Calculated properties

non-crystalline In–Ga–Zn oxide with [In]:[Ga]:[Zn] = 5:1:3, In atom (bonded to 6 O at 2.10 to 2.48 Å), quenched structure 6, no defects; HSE06 on r2SCAN geometries (remark: such values missed their lab check, which had only other elements; a learned potential made the glass); quadrupole coupling C_Q of ¹¹⁵In: -135 MHz
a-In-Zn-O (cation ratio In:Zn = 2:1), In atom (bonded to 5 O; to 6 O without the defect; 2.67 Å from the defect) at an O vacancy (charge +2; the missing O was bonded to 2 In and 2 Zn; nearest metals Zn at 2.1 Å, In at 2.4 Å, Zn at 2.5 Å, In at 2.7 Å and In at 3.2 Å); r2SCAN meta-GGA (remark: such values missed their lab check, which had only other elements; a learned potential made the glass; the sign means little, as η is near 1); quadrupole coupling C_Q of ¹¹⁵In: 158 MHz; field-gradient asymmetry η: 0.91
non-crystalline In–Ga–Zn oxide with [In]:[Ga]:[Zn] = 10:1:1, In atom (bonded to 6 O at 2.11 to 2.28 Å), quenched structure 6, no defects; HSE06 on r2SCAN geometries (remark: such values missed their lab check, which had only other elements; a learned potential made the glass); quadrupole coupling C_Q of ¹¹⁵In: 175 MHz
amorphous In-Zn oxide (In:Zn = 5:1), In atom (bonded to 6 O; 2.67 Å from the defect) at interstitial H (charge +1; as a hydroxyl; nearest metals In at 2.6 Å, In at 2.7 Å, In at 2.8 Å, In at 2.9 Å and In at 3.1 Å); LAK on r2SCAN geometries (remark: such values missed their lab check, which had only other elements; a learned potential made the glass); quadrupole coupling C_Q of ¹¹⁵In: -83 MHz
amorphous In-Ga-Zn oxide (In:Ga:Zn = 2:1:3), In atom (with a share of the trapped electrons; neighbours O at 2.10, 2.15, 2.22 and 2.37 Å; nearest metal Zn at 2.77 Å; 1.71 Å from the defect) at an O vacancy (charge 0; the missing O was bonded to 2 In, 1 Ga and 1 Zn; nearest metals In at 1.7 Å, Zn at 1.9 Å, Ga at 2.1 Å, In at 2.7 Å and Zn at 3.7 Å); r2SCAN meta-GGA (remark: such values missed their lab check, which had only other elements; a learned potential made the glass); quadrupole coupling C_Q of ¹¹⁵In: -187 MHz; field-gradient asymmetry η: 0.76
non-crystalline In–Ga–Zn oxide with [In]:[Ga]:[Zn] = 1:1:4, In atom (bonded to 5 O; 3.78 Å from the defect) at an O vacancy holding one H (charge -1; as H on metal; the missing O was bonded to 1 In and 3 Zn; nearest metals Zn at 1.7 Å, Zn at 1.9 Å, Zn at 2.0 Å, In at 2.4 Å and Zn at 3.6 Å); LAK on r2SCAN geometries (remark: such values missed their lab check, which had only other elements; a learned potential made the glass; it may ionize in a larger cell; metals trap two of the electrons, and in HSE06 such forms are almost never as stable as charge +1; includes a lasting rearrangement of the glass); quadrupole coupling C_Q of ¹¹⁵In: -150 MHz
a-InGaZnO$_4$ (low density, 4.75 g/cc), In atom (bonded to 5 O; 3.20 Å from the defect) at an O vacancy (charge +2; the missing O was bonded to 2 In and 1 Ga; nearest metals Ga at 2.1 Å, In at 2.3 Å, In at 3.2 Å, In at 3.2 Å and Zn at 4.0 Å); HSE06 on r2SCAN geometries (remark: such values missed their lab check, which had only other elements; a learned potential made the glass; includes a lasting rearrangement of the glass); quadrupole coupling C_Q of ¹¹⁵In: -270 MHz
non-crystalline In–Ga–Zn oxide with [In]:[Ga]:[Zn] = 3:1:1, In atom (bonded to 5 O; to 6 O without the defect; 2.25 Å from the defect) at an O vacancy (charge +2; the missing O was bonded to 2 In and 1 Ga; nearest metals Ga at 2.1 Å, In at 2.2 Å, In at 2.3 Å, In at 3.2 Å and Zn at 3.3 Å); HSE06 on r2SCAN geometries (remark: such values missed their lab check, which had only other elements; a learned potential made the glass; includes a lasting rearrangement of the glass); quadrupole coupling C_Q of ¹¹⁵In: -198 MHz
a-In-Ga-O (cation ratio In:Ga = 2:1), In atom (bonded to 6 O; 3.45 Å from the defect) at an O vacancy holding one H (charge +1; as H on metal; the missing O was bonded to 2 In and 1 Ga; nearest metals Ga at 1.9 Å, In at 2.1 Å, In at 2.7 Å, In at 3.3 Å and In at 3.5 Å); r2SCAN meta-GGA (remark: such values missed their lab check, which had only other elements; a learned potential made the glass); quadrupole coupling C_Q of ¹¹⁵In: -219 MHz; field-gradient asymmetry η: 0.38
non-crystalline In–Ga–Zn oxide with [In]:[Ga]:[Zn] = 5:1:6, In atom (bonded to 6 O; 3.85 Å from the defect) at interstitial H (charge -1; as H on metal; nearest metals Zn at 1.6 Å, Zn at 1.9 Å, In at 2.0 Å, Zn at 2.2 Å and In at 3.4 Å); HSE06 on r2SCAN geometries (remark: such values missed their lab check, which had only other elements; a learned potential made the glass; usually not the lowest form at this charge); quadrupole coupling C_Q of ¹¹⁵In: 164 MHz
a-In-Ga-O (cation ratio In:Ga = 1:2), In atom (bonded to 5 O; 3.65 Å from the defect) at an O vacancy holding two H (charge 0; as two H on metals; the missing O was bonded to 1 In and 2 Ga; nearest metals Ga at 2.0 Å, Ga at 2.2 Å, In at 2.3 Å, Ga at 2.8 Å and Ga at 3.5 Å); HSE06 on r2SCAN geometries (remark: such values missed their lab check, which had only other elements; a learned potential made the glass); quadrupole coupling C_Q of ¹¹⁵In: 338 MHz
non-crystalline In–Ga–Zn oxide with [In]:[Ga]:[Zn] = 3:2:1, In atom (bonded to 6 O; to 5 O without the defect; 3.72 Å from the defect) at an O vacancy holding one H (charge -1; as H on metal; the missing O was bonded to 1 In, 2 Ga and 1 Zn; nearest metals Ga at 1.8 Å, In at 1.9 Å, Ga at 2.3 Å, Zn at 2.3 Å and Ga at 3.5 Å); HSE06 on r2SCAN geometries (remark: such values missed their lab check, which had only other elements; a learned potential made the glass; metals trap two of the electrons, and in HSE06 such forms are almost never as stable as charge +1); quadrupole coupling C_Q of ¹¹⁵In: 330 MHz
amorphous In-Ga oxide (In:Ga = 1:5), In atom (bonded to 7 O; to 6 O without the defect; 3.41 Å from the defect) at an O vacancy with two H 3.9 and 4.1 Å away (charge 0; as two H on metals; the missing O was bonded to 3 Ga; the metals nearest to the vacant site are Ga at 2.1 Å, Ga at 2.1 Å, Ga at 2.8 Å, Ga at 2.9 Å and Ga at 2.9 Å); HSE06 on r2SCAN geometries (remark: such values missed their lab check, which had only other elements; a learned potential made the glass; includes a lasting rearrangement of the glass; the sign means little, as η is near 1); quadrupole coupling C_Q of ¹¹⁵In: 195 MHz
a-In-Ga-O (cation ratio In:Ga = 1:1), In atom (bonded to 6 O; 3.41 Å from the defect) at interstitial H (charge +1; as a hydroxyl; nearest metals In at 2.6 Å, In at 2.6 Å, In at 3.0 Å, In at 3.4 Å and In at 3.4 Å); r2SCAN meta-GGA (remark: such values missed their lab check, which had only other elements; a learned potential made the glass); quadrupole coupling C_Q of ¹¹⁵In: 240 MHz; field-gradient asymmetry η: 0.40
non-crystalline In–Ga–Zn oxide with [In]:[Ga]:[Zn] = 1:2:1, In atom (bonded to 5 O; 3.00 Å from the defect) at interstitial H (charge +1; as a hydroxyl; nearest metals Ga at 2.3 Å, Ga at 2.6 Å, In at 2.7 Å, Ga at 2.8 Å and In at 3.0 Å); HSE06 on r2SCAN geometries (remark: such values missed their lab check, which had only other elements; a learned potential made the glass); quadrupole coupling C_Q of ¹¹⁵In: 388 MHz
a-In-Zn-O (cation ratio In:Zn = 1:5), In atom (bonded to 4 O at 2.05 to 2.11 Å), quenched structure 5, no defects; HSE06 on r2SCAN geometries (remark: such values missed their lab check, which had only other elements; a learned potential made the glass); quadrupole coupling C_Q of ¹¹⁵In: -222 MHz